DFT results

P2TeS6 [R3], Cl_S defect, Wyckoff site 9b, x = -0.01, y = 0.31, z = 0.97; HSE; charge-state transition level (0/1+) referenced to the VBM: 1.21 eV; charge-state transition level (0/1+) under the CBM: 0.78 eV; charge-state transition level (1-/0) referenced to the VBM: 1.27 eV; charge-state transition level (1-/0) under the CBM: 0.72 eV
GeSb2Te4 [R3m], Vac_Ge defect; r2SCAN+rVV10 with HSE06 band edges (remark: further charges may be stable); charge-state transition level (1-/0) referenced to the VBM: 0.00 eV; charge-state transition level (1-/0) under the CBM: 0.40 eV; charge-state transition level (2-/1-) referenced to the VBM: 0.00 eV; charge-state transition level (2-/1-) under the CBM: 0.40 eV
Mg2(SeO3)F2 [Pnma], N_O defect, 4c (0.16, 0.25, 0.1); r2SCAN with HSE06 band edges; charge-state transition level (0/1+) referenced to the VBM: 0.45 eV; charge-state transition level (0/1+) under the CBM: 6.36 eV; charge-state transition level (1-/0) referenced to the VBM: 3.00 eV; charge-state transition level (1-/0) under the CBM: 3.81 eV
SrGaAlS4 [P4/nbm], F_S defect; r2SCAN with HSE06 band edges; charge-state transition level (0/1+) referenced to the VBM: 2.80 eV; charge-state transition level (0/1+) under the CBM: 0.94 eV; charge-state transition level (1-/0) referenced to the VBM: 2.89 eV; charge-state transition level (1-/0) under the CBM: 0.86 eV
HgCd3Se4 [P-43m], Cd_i defect; HSE (remark: further charges may be stable); charge-state transition level (1+/2+) referenced to the VBM: 1.04 eV; charge-state transition level (1+/2+) under the CBM: 0.03 eV; charge-state transition level (0/1+) referenced to the VBM: 1.07 eV; charge-state transition level (0/1+) under the CBM: 0.00 eV
Pb2B2O5 [P1], Cl_O defect, Wyckoff site 1a, x = 0.9, y = 0.43, z = 0.41; DD-RSH-CAM (remark: further charges may be stable); charge-state transition level (1-/1+) referenced to the VBM: 4.04 eV; charge-state transition level (1-/1+) under the CBM: 0.67 eV
La2Si2O7 [P1], N on O's site, site 1a at 0.56 0.63 0.11; HSE; charge-state transition level (2+/3+) referenced to the VBM: 0.18 eV; charge-state transition level (2+/3+) under the CBM: 5.98 eV; charge-state transition level (1-/0) referenced to the VBM: 2.04 eV; charge-state transition level (1-/0) under the CBM: 4.12 eV
Ruddlesden-Popper Sr2HfO4 [I4/mmm], Vac_O defect, site multiplicity 4, Wyckoff letter e, coordinates 0 0 0.16; HSE (remark: further charges may be stable; The perfect crystal gains by a distortion that a defect or a carrier set off in another calculation, so it is probably unstable at 0 K, and these numbers are for the undistorted form); charge-state transition level (1+/2+) referenced to the VBM: 3.32 eV; charge-state transition level (1+/2+) under the CBM: 1.94 eV; charge-state transition level (0/1+) referenced to the VBM: 4.00 eV; charge-state transition level (0/1+) under the CBM: 1.26 eV